K$_2$Tl$_3$GaBr$_6$ [C2/m]; r²SCAN+rVV10 shifted to the HSE06 gap; onset of direct absorption at 1 per μm: 3.12 eV; theoretical onset above band gap: 0.03 eV; onset of direct absorption at 10 per μm: 3.93 eV; direct absorption at 589 nm: 0.00 per μm; efficiency of an ideal solar cell 0.5 μm thick by direct absorption: 3.2 %
LaP5O14 [P1]; r²SCAN shifted to the HSE06 gap; onset of direct absorption at 1 per μm: 7.55 eV; theoretical onset above band gap: 0.07 eV; onset of direct absorption at 10 per μm: 8.97 eV; direct absorption at 589 nm: 0.00 per μm; efficiency of an ideal solar cell 0.5 μm thick by direct absorption: 0.0 %
Rb2UO2S2 [C2/m]; r²SCAN+rVV10 shifted to the HSE06 gap; onset of direct absorption at 1 per μm: 2.77 eV; theoretical onset above band gap: 0.06 eV; onset of direct absorption at 10 per μm: 2.89 eV; direct absorption at 589 nm: 0.00 per μm; efficiency of an ideal solar cell 0.5 μm thick by direct absorption: 7.3 %
ThP2O6F2 [P-3m1]; r²SCAN+rVV10 shifted to the HSE06 gap; onset of direct absorption at 1 per μm: 7.29 eV; theoretical onset above band gap: 0.41 eV; onset of direct absorption at 10 per μm: 7.50 eV; direct absorption at 589 nm: 0.00 per μm; efficiency of an ideal solar cell 0.5 μm thick by direct absorption: 0.0 %
HgCd$_2$NpO$_6$ [R3]; r²SCAN shifted to the HSE06 gap; onset of direct absorption at 1 per μm: 3.41 eV; theoretical onset above band gap: 0.39 eV; onset of direct absorption at 10 per μm: 3.76 eV; direct absorption at 589 nm: 0.00 per μm; efficiency of an ideal solar cell 0.5 μm thick by direct absorption: 1.7 %
Cs7Ca4(N3)15 [P-1]; r²SCAN shifted to the HSE06 gap; onset of direct absorption at 1 per μm: 5.45 eV; theoretical onset above band gap: 0.16 eV; onset of direct absorption at 10 per μm: 5.63 eV; direct absorption at 589 nm: 0.00 per μm; efficiency of an ideal solar cell 0.5 μm thick by direct absorption: 0.0 %
Tutton salt Rb$_2$Cu(SO$_4$)$_2$·6H$_2$O; r²SCAN shifted to the HSE06 gap; onset of direct absorption at 1 per μm: 5.81 eV; theoretical onset above band gap: 1.27 eV; onset of direct absorption at 10 per μm: 9.85 eV; direct absorption at 589 nm: 0.00 per μm; efficiency of an ideal solar cell 0.5 μm thick by direct absorption: 0.0 %
Tl$_2$PaNpO$_6$ [I4/mmm]; r²SCAN shifted to the HSE06 gap; onset of direct absorption at 1 per μm: 3.16 eV; theoretical onset above band gap: 0.07 eV; onset of direct absorption at 10 per μm: 5.06 eV; direct absorption at 589 nm: 0.00 per μm; efficiency of an ideal solar cell 0.5 μm thick by direct absorption: 2.5 %
Na$_8$Ti$_5$O$_{14}$ [P$\bar{1}$]; r²SCAN shifted to the HSE06 gap; onset of direct absorption at 1 per μm: 5.35 eV; theoretical onset above band gap: 0.02 eV; onset of direct absorption at 10 per μm: 5.38 eV; direct absorption at 589 nm: 0.00 per μm; efficiency of an ideal solar cell 0.5 μm thick by direct absorption: 0.0 %
C$_{12}$H$_{23}$N$_2$P [Cmc2$_1$]; r²SCAN+rVV10 shifted to the HSE06 gap; onset of direct absorption at 1 per μm: 4.62 eV; theoretical onset above band gap: 0.00 eV; onset of direct absorption at 10 per μm: 4.69 eV; direct absorption at 589 nm: 0.00 per μm; efficiency of an ideal solar cell 0.5 μm thick by direct absorption: 0.0 %
Li$_2$HgNiF$_6$ [P2$_1$/c]; r²SCAN+U shifted to the HSE06 gap; onset of direct absorption at 1 per μm: 4.68 eV; theoretical onset above band gap: 0.92 eV; onset of direct absorption at 10 per μm: 5.40 eV; direct absorption at 589 nm: 0.00 per μm; efficiency of an ideal solar cell 0.5 μm thick by direct absorption: 0.0 %
Na2TiVO5 [Cmc21]; r²SCAN+U shifted to the HSE06 gap; onset of direct absorption at 1 per μm: 3.32 eV; theoretical onset above band gap: 0.07 eV; onset of direct absorption at 10 per μm: 3.35 eV; direct absorption at 589 nm: 0.00 per μm; efficiency of an ideal solar cell 0.5 μm thick by direct absorption: 2.0 %
Zn$_2$Mn$_3$O$_8$ [C2/m]; r²SCAN+U shifted to the HSE06 gap; onset of direct absorption at 1 per μm: 3.43 eV; theoretical onset above band gap: 0.37 eV; onset of direct absorption at 10 per μm: 3.86 eV; direct absorption at 589 nm: 0.00 per μm; efficiency of an ideal solar cell 0.5 μm thick by direct absorption: 1.8 %
indium iodate (In(IO$_3$)$_3$) [R$\bar{3}$]; r²SCAN+rVV10 shifted to the HSE06 gap; onset of direct absorption at 1 per μm: 4.55 eV; theoretical onset above band gap: 0.07 eV; onset of direct absorption at 10 per μm: 5.05 eV; direct absorption at 589 nm: 0.00 per μm; efficiency of an ideal solar cell 0.5 μm thick by direct absorption: 0.0 %
SnN2F4 [P-1]; r²SCAN+rVV10 shifted to the HSE06 gap; onset of direct absorption at 1 per μm: 6.52 eV; theoretical onset above band gap: 0.50 eV; onset of direct absorption at 10 per μm: 7.44 eV; direct absorption at 589 nm: 0.00 per μm; efficiency of an ideal solar cell 0.5 μm thick by direct absorption: 0.0 %
Rh2O3(II)-type Fe2O3 [Pbcn]; r²SCAN+U shifted to the HSE06 gap; onset of direct absorption at 1 per μm: 3.19 eV; theoretical onset above band gap: 0.11 eV; onset of direct absorption at 10 per μm: 3.44 eV; direct absorption at 589 nm: 0.00 per μm; efficiency of an ideal solar cell 0.5 μm thick by direct absorption: 2.8 %
CaPu(PO$_4$)$_2$ [C2/m]; r²SCAN shifted to the HSE06 gap; onset of direct absorption at 1 per μm: 3.17 eV; theoretical onset above band gap: 0.42 eV; onset of direct absorption at 10 per μm: 4.45 eV; direct absorption at 589 nm: 0.00 per μm; efficiency of an ideal solar cell 0.5 μm thick by direct absorption: 2.7 %
RaPa(PO$_4$)$_2$ [C2/c]; r²SCAN shifted to the HSE06 gap; onset of direct absorption at 1 per μm: 3.68 eV; theoretical onset above band gap: 0.32 eV; onset of direct absorption at 10 per μm: 7.12 eV; direct absorption at 589 nm: 0.00 per μm; efficiency of an ideal solar cell 0.5 μm thick by direct absorption: 0.6 %
TlHgCoCl$_5$ [C2/c]; r²SCAN+U+rVV10 shifted to the HSE06 gap; onset of direct absorption at 1 per μm: 3.23 eV; theoretical onset above band gap: 0.19 eV; onset of direct absorption at 10 per μm: 3.97 eV; direct absorption at 589 nm: 0.00 per μm; efficiency of an ideal solar cell 0.5 μm thick by direct absorption: 3.0 %
Rb$_2$Tl$_2$PbCl$_6$ [C2/m]; r²SCAN+rVV10 shifted to the HSE06 gap; onset of direct absorption at 1 per μm: 4.30 eV; theoretical onset above band gap: 0.13 eV; onset of direct absorption at 10 per μm: 4.61 eV; direct absorption at 589 nm: 0.00 per μm; efficiency of an ideal solar cell 0.5 μm thick by direct absorption: 0.0 %
CsCaUCl$_6$ [P$\bar{3}$1c]; r²SCAN+U shifted to the HSE06 gap; onset of direct absorption at 1 per μm: 3.41 eV; theoretical onset above band gap: 0.01 eV; onset of direct absorption at 10 per μm: 3.75 eV; direct absorption at 589 nm: 0.00 per μm; efficiency of an ideal solar cell 0.5 μm thick by direct absorption: 1.3 %
Ni$_2$GaSbO$_6$ [R3]; r²SCAN+U shifted to the HSE06 gap; onset of direct absorption at 1 per μm: 3.79 eV; theoretical onset above band gap: 0.65 eV; onset of direct absorption at 10 per μm: 4.82 eV; direct absorption at 589 nm: 0.00 per μm; efficiency of an ideal solar cell 0.5 μm thick by direct absorption: 1.1 %
Rb$_3$Sn$_2$(SO$_4$)$_2$Cl$_3$ [C2/m]; r²SCAN shifted to the HSE06 gap; onset of direct absorption at 1 per μm: 4.29 eV; theoretical onset above band gap: 0.40 eV; onset of direct absorption at 10 per μm: 4.67 eV; direct absorption at 589 nm: 0.00 per μm; efficiency of an ideal solar cell 0.5 μm thick by direct absorption: 0.0 %
MgMnF5 [P21/c]; r²SCAN+U shifted to the HSE06 gap; onset of direct absorption at 1 per μm: 4.32 eV; theoretical onset above band gap: 0.12 eV; onset of direct absorption at 10 per μm: 6.44 eV; direct absorption at 589 nm: 0.00 per μm; efficiency of an ideal solar cell 0.5 μm thick by direct absorption: 0.0 %